Simulation summary

At the r²SCAN level, V3Fe in Pm-3n shows a bulk modulus of 182 GPa.
According to Boltzmann equation in PBEsol, ZnBeSi$_{2}$As$_{4}$ in I$\bar{4}$, No. 82 (temperature: 300) has a mean lattice thermal conductivity at 300 K by the Boltzmann equation in PBEsol of 34.91 W/(m K), a lattice thermal conductivity in its worst direction at 300 K by the Boltzmann equation in PBEsol of 31.70 W/(m K), a ratio of the best direction's lattice thermal conductivity to the worst's at 300 K by the Boltzmann equation in PBEsol of 1.15, a mean width of the phonons, as a share of their frequency, at 300 K by the Boltzmann equation in PBEsol of 0.40 % and a share of the lattice thermal conductivity that is tunnelling between modes at 300 K by the Boltzmann equation in PBEsol of 0.00 %.
At the r²SCAN level, CaCu$_{4}$In intermetallic in F$\bar{4}$3m, No. 216 shows a density of 7.32 g/cm³, an energy above competing phases of 22 meV/atom, a cohesive energy of 3.53 eV/atom and a states at Fermi level of 0.45 per eV per atom.
According to DD-r2SCANH with spin-orbit coupling, the lanthanum molybdenum oxide LaMoO$_{4}$ in P2$_{1}$/c, No. 14 has an excess of the least direct gap over the band gap by DD-r2SCANH of 0.07 eV.
According to r2SCAN+rVV10, the lanthanum zinc oxide La$_{3}$ZnO in Cmcm, No. 63 has a volume of 24.7 Å³ per atom.
According to HSE, LiY2TlO in P4/mmm (remark: without scattering by electrons; metallic, and in good metals electrons carry most of the heat; the lattice part leaves out scattering by electrons, so may be too high) has a lattice thermal conductivity along a at 300 K by the Boltzmann equation in HSE06 of 6.78 W/(m K), a lattice thermal conductivity along b at 300 K by the Boltzmann equation in HSE06 of 6.78 W/(m K), a lattice thermal conductivity along c at 300 K by the Boltzmann equation in HSE06 of 4.24 W/(m K), a mean lattice thermal conductivity with one isotope of each element at 300 K by the Boltzmann equation in HSE06 of 5.96 W/(m K) and a lattice thermal conductivity in its best direction at 300 K by the Boltzmann equation in HSE06 of 6.78 W/(m K).
According to r²SCAN, the lanthanum indium oxide LaInO in P4/nmm, No. 129 has a density of 6.02 g/cm³, an energy above competing phases of 74 meV/atom, a cohesive energy of 5.29 eV/atom and a states at Fermi level of 0.47 per eV per atom.
At the r2SCANh level, the magnesium zinc sulfide MgZnS$_{2}$ in P$\bar{4}$m2, No. 115 shows a static permittivity of 7.3.
At the r²SCAN level, the zirconium copper silicide Zr$_{3}$Cu$_{4}$Si$_{2}$ in P$\bar{6}$2m, No. 189 shows a width of the hyperbolic range of photon energy of 0.00 eV, a chroma C* of 1, a lightness L* of 78, a redness a* of -1, a yellowness b* of 0.0 and a least plasma energy over polarisations of 2.01 eV.
According to r²SCAN, ZnAlAsS in Pmm2 has a bulk modulus of 73 GPa.
According to r²SCAN, the titanium tungsten carbide Ti$_{4}$WC$_{5}$ in R$\bar{3}$m, No. 166 has a shear modulus of 213 GPa and a Young's modulus of 513 GPa.
According to r²SCAN, BaLa2O2 in I4/mmm has an energy of formation of -2.43 eV per atom.
According to r²SCAN, the (20-25) surface of B6P in R-3m has a surface energy of 3.33 J/m².
According to r²SCAN, Al$_{5}$Sb$_{3}$Te$_{3}$ in Pmm2, No. 25 has a shear modulus of 23 GPa and a Young's modulus of 57 GPa.
At the r²SCAN level, the zinc molybdenum nitride ZnMoN$_{2}$ in P6$_{3}$/mmc, No. 194 shows a volume of 9.8 Å³ per atom.
At the HSE level, Cu$_{2}$AgSbTe$_{4}$ in I$\bar{4}$, No. 82 shows a density of 6.03 g/cm³ and an energy above competing phases of 18 meV/atom.
At the r²SCAN level, the manganese indium nitride Mn$_{7}$InN$_{2}$ in P4/mmm, No. 123 shows a largest atomic moment of 4.04 μB, a magnetisation of 0.23 T, a size of the spin polarisation at Fermi level of 23 % and a lead of parallel spins over the best other order of -85 meV per magnetic atom.
According to ensemble Monte Carlo (on r2SCAN's valleys corrected by HSE06), InCu$_{2}$BSe$_{4}$ in I$\bar{4}$, No. 82 has a mean velocity of electrons over their first 50 nm at 100 kV/cm of 3.58 10⁷ cm/s and a drift velocity of electrons at 100 kV/cm of 0.80 10⁷ cm/s.
At the r2SCAN+rVV10 level, Hg$_{2}$CaSe$_{2}$S in Cmc2$_{1}$, No. 36 shows an energy of formation of -0.85 eV per atom.
According to r2SCAN+U, with HSE06's ε∞, dicalcium cuprate (Ca$_{2}$CuO$_{3}$) in Immm, No. 71 has a static permittivity of 12.7.
According to AMSET without the carriers' screening of phonons (r2SCAN's bands fitted to HSE06's, with spin-orbit coupling), SnBe$_{2}$GeSb$_{4}$ in I$\bar{4}$, No. 82 has a mobility with 10¹⁹ electrons per cm³ at 900 K by AMSET of 167 cm²/(V s).
According to r²SCAN, AlCaSiH in P3m1, No. 156 has an energy of formation of -0.47 eV per atom.
According to r²SCAN, Sr4Fe4O11 in Cmmm has an energy of formation of -2.35 eV per atom.
At the GGA-PBEsol level, the (10-14) surface of TaVC2 in R-3m shows a work function of 4.04 eV.